Calculated properties

[r2SCAN] yttrium nickel borocarbide (YNi₂B₂C) in I4/mmm: imaginary part of the interband dielectric function averaged over 800–2500 nm = 19.1, mean absorption cross section per unit volume of a small sphere in water at wavelengths from 700 to 1350 nm = 6.94 μm² per μm³, mean absorption cross section per unit volume of a small sphere in water at wavelengths from 400 to 700 nm = 17.4 μm² per μm³
[r2SCAN] Tl₃NbSe₄(110) surface in I4̄3m: valence band maximum below the vacuum level = 5.4 eV